First-principles data

- Mn3Cd3O8 (C2/m): DFT (PBEsol) minimum distance from O to its nearest neighbors 1.909 Å, d_max from O to its first coordination shell 2.271 Å
- In2Al2N3As (Cm), -2.4% [010] uniaxial strain: DFT (PBEsol) calculated energy gap 0.00 eV
- ZrSSe (P21/m): PBE+D3(BJ) calculated minimum direct energy gap 0.560 eV
- B2Al5P2As5 (R3m): PET-MAD-S 1.6 (machine-learned potential) heat of formation -0.34 eV per atom